DFT results

Compound, Space group, Case, Functional, Remark, Result
nickel monoaluminide, "Pm-3m, no. 221", "manganese diffusing by the vacancy mechanism, Al sublattice, paired with V_Al, rich limits at the elemental references or the onset of spontaneous vacancy formation, other compounds not considered", DFT (r2SCAN), this method missed its lab check; diffusion in real samples may be far faster, Q with thermal equilibrium vacancies (Ni-rich limit) 3.09 eV; Q with thermal equilibrium vacancies (Al-rich limit) 4.15 eV
amorphous InGaZnO4 of low density (5.53 g/cm³), -, "Ga atom (neighbours O at 1.83, 1.85 and 1.93 Å; H at 1.55 Å; nearest metal Ga at 2.73 Å; 1.55 Å from the defect) at an O vacancy holding one H (charge +1; as H on metal; the missing O was bonded to 3 In and 1 Ga; nearest metals Ga at 1.9 Å, In at 2.5 Å, In at 2.5 Å, In at 2.6 Å and Ga at 3.3 Å)", r2SCAN ΔSCF, "not checked against measurements; a learned potential made the glass; without the cell's charged background, about 0.2 eV higher per unit of positive charge", gallium 2p core-level binding energy minus its mean value in the film without defects 0.32 eV
cubic Y2O3, Ia-3, interstitial Zn, DD-RSH-CAM, the guest may have taken a host atom's site, "d_min(Zn–O), q = -2 2.30 Å"
bare W(110), -, "reaction HfCp(NMe2)3 → C11H22HfN3* + H* (by C-H scission; HfCp(NMe2)3 = (cyclopentadienyl)tris(dimethylamido)hafnium) at a full inhibitor layer of iodoethane (bound by EtI → C2H4* + I* + ½ H2; 2.7 per nm²), 1.48 nm² cell, gas at 10 Pa", transition-state theory on rev-vdW-DF2//r2SCAN+rVV10, "not checked against measurements; a product has no bond to the surface, and might desorb; an unconfirmed saddle; assumes that the H is carried off; the inhibitors move aside, over an unknown barrier; with estimated vibrations", "lg(r_net / s⁻¹) per site, competing pathways excluded, T = 150 °C -8.0; lg(r_net / s⁻¹) per site, competing pathways excluded, T = 250 °C -7.9; lg(r_net / s⁻¹) per site, competing pathways excluded, T = 350 °C -7.7"
amorphous SiO2 surface with an OH density of 4.1 nm⁻², -, "dimethylbis(methylcyclopentadienyl)hafnium adsorbed on a full inhibitor layer of acetic acid (bound by AcOH + OH* → C2H3O2* + H2O; 3.4 per nm²), 10 Pa gas pressure, 1.45 nm² cell", transition-state theory on ωB97M-V//r2SCAN+rVV10, not checked against measurements; one patch of a glass that a learned potential made; the slab has a lower form; with estimated vibrations, "log10 of the equilibrium fractional coverage by the intact molecule at 250 °C, ignoring reactions -5.9"
amorphous In-Ga-Zn oxide (In:Ga:Zn = 2:2:1), -, "Ga atom (with a share of the trapped electrons; neighbours O at 1.84, 1.92 and 2.02 Å; nearest metal In at 2.64 Å; 3.41 Å from the defect) at interstitial H (charge -1; as a hydroxyl; nearest metals Ga at 2.7 Å, In at 2.7 Å, In at 2.8 Å, In at 2.9 Å and In at 3.1 Å)", DFT (r2SCAN), "not checked against measurements; a learned potential made the glass; metals trap two of the electrons, and in HSE06 such forms are almost never as stable as charge +1; without the cell's charged background, about 0.2 eV higher per unit of positive charge; with the core hole its sign may differ", initial-state ΔBE(Ga 1s) vs. the Ga mean in the defect-free film -0.05 eV; defect-induced initial-state shift in the Ga 1s binding energy of the same atom 0.17 eV
wurtzite GaN with 41.7% Gd on the cation sublattice, -, "σ = 0, single SQS configuration, Ga28Gd20N48", hybrid DFT (HSE06), the same calculation in r2SCAN+rVV10 missed its lab check, high-frequency dielectric constant perpendicular to the c axis 5.89; out-of-plane optical dielectric constant (parallel to c) 5.91
"perovskite SrHfO3:Nb,N (1 Nb_Hf + 1 N_O per 8 f.u.)", -, "relaxed to zero stress, lowest-energy configuration sampled, SG P1", r2SCAN+rVV10, not checked against measurements, Hf-site ECoN 6; maximum displacement d_max of Hf from its ideal site 0.05 Å; mean bond distance around Nb 2.004 Å; d_min of Nb bonds 1.849 Å; Nb-site ECoN 5.5; maximum displacement d_max of Nb from its ideal site 0.15 Å
neutral hydrolysis of the Si–C bond of the SiC or SiCO model cluster Si(CH2SiH3)(OH)2-CH2SiH3 in water, -, "associative mechanism in pure water, 3 extra explicit H2O, alternative to the lowest-energy path found", r2SCAN-D4/SMD//B3LYP-D4, this method missed its lab check, Gibbs energy of activation at 25 °C taken as the largest increase from the reactants or any preceding minimum 174.7 kJ/mol
"MoF6 + SiH3N(CH3)2 → Mo(N(CH3)2)F5 + SiH3F (ligand exchange, gas phase)", -, -, PW6B95-D3(BJ)//ωB97X-D3(BJ), not checked against measurements, H(TS) − H(separated reactants) at 298 K on the singlet (S = 0) surface -12.4 kJ/mol
an adlayer of NH2 on Co/Si-terminated CoSi2(110), -, 1.21 nm² cell, optB88-vdW//rev-vdW-DF2, not checked against measurements, "average formation energy per adsorbate with respect to NH3 and H2 gases, 13.2 adsorbates/nm² -0.29 eV"
tantalum tetratelluride, "P4/mcc, no. 124", r²SCAN geometry, PBEsol + Boltzmann transport with a constant mean free path, "not checked against measurements; without dispersion, so weakly bound layers or chains may lie too far apart", "three-axis-averaged transverse orbital Δρ/ρ(0) at Bℓ = 100 T nm (ℓ the mean free path) 1.7 %; three-axis-averaged transverse orbital Δρ/ρ(0) at Bℓ = 1000 T nm (ℓ the mean free path) 42 %; relative resistivity change from orbital motion in a longitudinal magnetic field, averaged over three axes at Bℓ = 100 T nm 0.83 %; relative resistivity change from orbital motion in a longitudinal magnetic field, averaged over three axes at Bℓ = 1000 T nm 21 %"